We ran r2SCAN shifted to the HSE06 gap on tetragonal Bi2BrO4Sm (#123) (remark: 4f levels left out) and found that its calculated E_onset − Eg is 0.88 eV, its threshold energy for direct absorption of 10 per micrometer is 4.22 eV, its absorption coefficient at 589 nm from direct transitions is 0.00 per μm and its photovoltaic efficiency limit of a 0.5 μm film from direct optical transitions is 3.2 %.
We ran r2SCAN+rVV10 shifted to the HSE06 gap on monoclinic AgCl6HRb2 (#14) and found that its calculated E_onset − Eg is 0.01 eV, its threshold energy for direct absorption of 10 per micrometer is 2.10 eV, its absorption coefficient at 589 nm from direct transitions is 10 per μm and its photovoltaic efficiency limit of a 0.5 μm film from direct optical transitions is 22.7 %.
When AgScTe2 (R-3m) is calculated with r2SCAN shifted to the HSE06 gap + spin-orbit coupling, the calculated E_onset − Eg is 0.74 eV, the threshold energy for direct absorption of 10 per micrometer is 1.98 eV, the absorption coefficient at 589 nm from direct transitions is 18 per μm and the photovoltaic efficiency limit of a 0.5 μm film from direct optical transitions is 12.3 %.
We ran r2SCAN shifted to the HSE06 gap on tetragonal Mg3NP (#127) and found that its calculated E_onset − Eg is 0.11 eV, its threshold energy for direct absorption of 10 per micrometer is 3.17 eV, its absorption coefficient at 589 nm from direct transitions is 0.00 per μm and its photovoltaic efficiency limit of a 0.5 μm film from direct optical transitions is 14.0 %.
When Rb3Pm2HoTe6 (C2/m) is calculated with r2SCAN+rVV10 shifted to the HSE06 gap (remark: 4f levels left out), the calculated E_onset − Eg is 0.83 eV, the threshold energy for direct absorption of 10 per micrometer is 2.85 eV, the absorption coefficient at 589 nm from direct transitions is 0.00 per μm and the photovoltaic efficiency limit of a 0.5 μm film from direct optical transitions is 5.3 %.
We ran r2SCAN shifted to the HSE06 gap on monoclinic Ir2Sb2TiZr (#6) and found that its calculated E_onset − Eg is 0.62 eV, its threshold energy for direct absorption of 10 per micrometer is 2.68 eV, its absorption coefficient at 589 nm from direct transitions is 0.021 per μm and its photovoltaic efficiency limit of a 0.5 μm film from direct optical transitions is 11.1 %.
We ran r2SCAN shifted to the HSE06 gap on monoclinic FHfKS2 (#11) and found that its calculated E_onset − Eg is 0.36 eV, its threshold energy for direct absorption of 10 per micrometer is 3.19 eV, its absorption coefficient at 589 nm from direct transitions is 0.00 per μm and its photovoltaic efficiency limit of a 0.5 μm film from direct optical transitions is 3.6 %.
We ran r2SCAN shifted to the HSE06 gap on trigonal CF2GdY (#156) and found that its calculated E_onset − Eg is 0.06 eV, its threshold energy for direct absorption of 10 per micrometer is 2.17 eV, its absorption coefficient at 589 nm from direct transitions is 7.6 per μm and its photovoltaic efficiency limit of a 0.5 μm film from direct optical transitions is 23.0 %.
We ran r2SCAN+rVV10 shifted to the HSE06 gap on monoclinic In2Na2Se6Sn (#12) and found that its calculated E_onset − Eg is 0.55 eV, its threshold energy for direct absorption of 10 per micrometer is 3.08 eV, its absorption coefficient at 589 nm from direct transitions is 0.94 per μm and its photovoltaic efficiency limit of a 0.5 μm film from direct optical transitions is 14.9 %.
When tetragonal AgCr2O8Tb (#119) is calculated with r2SCAN shifted to the HSE06 gap (remark: 4f levels left out), the calculated E_onset − Eg is 0.44 eV, the threshold energy for direct absorption of 10 per micrometer is 3.13 eV, the absorption coefficient at 589 nm from direct transitions is 0.00 per μm and the photovoltaic efficiency limit of a 0.5 μm film from direct optical transitions is 6.7 %.
When trigonal MoS4Se4W3 (#156) is calculated with r2SCAN+rVV10 shifted to the HSE06 gap, the calculated E_onset − Eg is 0.99 eV, the threshold energy for direct absorption of 10 per micrometer is 2.19 eV, the absorption coefficient at 589 nm from direct transitions is 6.5 per μm and the photovoltaic efficiency limit of a 0.5 μm film from direct optical transitions is 10.0 %.
We ran r2SCAN+U+rVV10 shifted to the HSE06 gap on KTl2MnCl6 (P-1) and found that its calculated E_onset − Eg is 0.11 eV, its threshold energy for direct absorption of 10 per micrometer is 4.59 eV, its absorption coefficient at 589 nm from direct transitions is 3.1 per μm and its photovoltaic efficiency limit of a 0.5 μm film from direct optical transitions is 21.5 %.
When monoclinic Br4CrTl (#15) is calculated with r2SCAN+U+rVV10 shifted to the HSE06 gap, the calculated E_onset − Eg is 0.19 eV, the threshold energy for direct absorption of 10 per micrometer is 2.99 eV, the absorption coefficient at 589 nm from direct transitions is 0.00 per μm and the photovoltaic efficiency limit of a 0.5 μm film from direct optical transitions is 13.4 %.
We ran r2SCAN shifted to the HSE06 gap on tetragonal Ba2Cu2F2SeTe (#99) and found that its calculated E_onset − Eg is 0.49 eV, its threshold energy for direct absorption of 10 per micrometer is 3.31 eV, its absorption coefficient at 589 nm from direct transitions is 0.00 per μm and its photovoltaic efficiency limit of a 0.5 μm film from direct optical transitions is 9.1 %.
We ran r2SCAN+rVV10 shifted to the HSE06 gap on monoclinic GeLiScSe3 (#11) and found that its calculated E_onset − Eg is 0.14 eV, its threshold energy for direct absorption of 10 per micrometer is 2.64 eV, its absorption coefficient at 589 nm from direct transitions is 3.4 per μm and its photovoltaic efficiency limit of a 0.5 μm film from direct optical transitions is 24.0 %.
We ran r2SCAN shifted to the HSE06 gap on orthorhombic HgMgS2 (#33) and found that its calculated E_onset − Eg is 0.03 eV, its threshold energy for direct absorption of 10 per micrometer is 3.30 eV, its absorption coefficient at 589 nm from direct transitions is 0.00 per μm and its photovoltaic efficiency limit of a 0.5 μm film from direct optical transitions is 14.4 %.
We ran r2SCAN+U shifted to the HSE06 gap on monoclinic Ca3O12V5 (#15) and found that its calculated E_onset − Eg is 0.03 eV, its threshold energy for direct absorption of 10 per micrometer is 2.34 eV, its absorption coefficient at 589 nm from direct transitions is 0.00 per μm and its photovoltaic efficiency limit of a 0.5 μm film from direct optical transitions is 19.8 %.
When rhombohedral CuLaSTe (#166) is calculated with r2SCAN+rVV10 shifted to the HSE06 gap, the calculated E_onset − Eg is 0.47 eV, the threshold energy for direct absorption of 10 per micrometer is 2.78 eV, the absorption coefficient at 589 nm from direct transitions is 0.26 per μm and the photovoltaic efficiency limit of a 0.5 μm film from direct optical transitions is 15.6 %.
When triclinic Ca2LaO6Ru (#2) is calculated with r2SCAN shifted to the HSE06 gap, the calculated E_onset − Eg is 0.32 eV, the threshold energy for direct absorption of 10 per micrometer is 3.14 eV, the absorption coefficient at 589 nm from direct transitions is 0.00 per μm and the photovoltaic efficiency limit of a 0.5 μm film from direct optical transitions is 5.6 %.
When triclinic LiV2F10·2H2O (#1) is calculated with r2SCAN+U+rVV10 shifted to the HSE06 gap, the calculated E_onset − Eg is 0.10 eV, the threshold energy for direct absorption of 10 per micrometer is 5.50 eV, the absorption coefficient at 589 nm from direct transitions is 1.3 per μm and the photovoltaic efficiency limit of a 0.5 μm film from direct optical transitions is 5.1 %.
We ran r2SCAN shifted to the HSE06 gap on monoclinic AcCuKO3 (#12) and found that its calculated E_onset − Eg is 0.14 eV, its threshold energy for direct absorption of 10 per micrometer is 3.30 eV, its absorption coefficient at 589 nm from direct transitions is 0.00 per μm and its photovoltaic efficiency limit of a 0.5 μm film from direct optical transitions is 2.1 %.
We ran r2SCAN shifted to the HSE06 gap on monoclinic Be2CdF8Rb (#12) and found that its calculated E_onset − Eg is 0.06 eV, its threshold energy for direct absorption of 10 per micrometer is 2.97 eV, its absorption coefficient at 589 nm from direct transitions is 0.00 per μm and its photovoltaic efficiency limit of a 0.5 μm film from direct optical transitions is 5.7 %.
We ran r2SCAN+rVV10 shifted to the HSE06 gap on KPrTe2 (R-3m) (remark: 4f levels left out) and found that its calculated E_onset − Eg is 0.78 eV, its threshold energy for direct absorption of 10 per micrometer is 2.79 eV, its absorption coefficient at 589 nm from direct transitions is 0.00 per μm and its photovoltaic efficiency limit of a 0.5 μm film from direct optical transitions is 6.2 %.
We ran r2SCAN+rVV10 shifted to the HSE06 gap on triclinic Br2PdTe (#2) and found that its calculated E_onset − Eg is 0.35 eV, its threshold energy for direct absorption of 10 per micrometer is 1.86 eV, its absorption coefficient at 589 nm from direct transitions is 25 per μm and its photovoltaic efficiency limit of a 0.5 μm film from direct optical transitions is 22.3 %.
When RbAuGeSe3 (C2/m) is calculated with r2SCAN+rVV10 shifted to the HSE06 gap, the calculated E_onset − Eg is 0.21 eV, the threshold energy for direct absorption of 10 per micrometer is 2.84 eV, the absorption coefficient at 589 nm from direct transitions is 1.8 per μm and the photovoltaic efficiency limit of a 0.5 μm film from direct optical transitions is 20.1 %.
We ran r2SCAN+rVV10 shifted to the HSE06 gap on rhombohedral I6PuRbTl2 (#146) and found that its calculated E_onset − Eg is 0.75 eV, its threshold energy for direct absorption of 10 per micrometer is 4.77 eV, its absorption coefficient at 589 nm from direct transitions is 0.00 per μm and its photovoltaic efficiency limit of a 0.5 μm film from direct optical transitions is 4.2 %.
When monoclinic Ag3ClF4 (#9) is calculated with r2SCAN shifted to the HSE06 gap, the calculated E_onset − Eg is 0.12 eV, the threshold energy for direct absorption of 10 per micrometer is 0.95 eV, the absorption coefficient at 589 nm from direct transitions is 34 per μm and the photovoltaic efficiency limit of a 0.5 μm film from direct optical transitions is 22.4 %.
We ran r2SCAN+rVV10 shifted to the HSE06 gap on rhombohedral BaCaTe2 (#160) and found that its calculated E_onset − Eg is 0.55 eV, its threshold energy for direct absorption of 10 per micrometer is 3.14 eV, its absorption coefficient at 589 nm from direct transitions is 0.00 per μm and its photovoltaic efficiency limit of a 0.5 μm film from direct optical transitions is 5.1 %.
When orthorhombic Ba2CaN4Os (#59) is calculated with r2SCAN shifted to the HSE06 gap, the calculated E_onset − Eg is 0.06 eV, the threshold energy for direct absorption of 10 per micrometer is 1.16 eV, the absorption coefficient at 589 nm from direct transitions is 18 per μm and the photovoltaic efficiency limit of a 0.5 μm film from direct optical transitions is 30.6 %.
When KBiPdCl6 (P312) is calculated with r2SCAN+rVV10 shifted to the HSE06 gap, the calculated E_onset − Eg is 0.06 eV, the threshold energy for direct absorption of 10 per micrometer is 4.26 eV, the absorption coefficient at 589 nm from direct transitions is 0.00 per μm and the photovoltaic efficiency limit of a 0.5 μm film from direct optical transitions is 4.2 %.
We ran r2SCAN shifted to the HSE06 gap on tetragonal As4GeSiZn2 (#121) and found that its calculated E_onset − Eg is 0.17 eV, its threshold energy for direct absorption of 10 per micrometer is 1.61 eV, its absorption coefficient at 589 nm from direct transitions is 13 per μm and its photovoltaic efficiency limit of a 0.5 μm film from direct optical transitions is 10.7 %.
When trigonal HgI6NpV (#149) is calculated with r2SCAN+U+rVV10 shifted to the HSE06 gap, the calculated E_onset − Eg is 0.28 eV, the threshold energy for direct absorption of 10 per micrometer is 1.43 eV, the absorption coefficient at 589 nm from direct transitions is 1.5 per μm and the photovoltaic efficiency limit of a 0.5 μm film from direct optical transitions is 23.2 %.